## Cs3NaMo2S8 (P-3m1)
r2SCAN+rVV10 results
formation energy: -1.12 eV/atom

## ordered Cs0.5K0.5AuTe (P-3m1)
r2SCAN+rVV10 results
formation energy: -0.75 eV/atom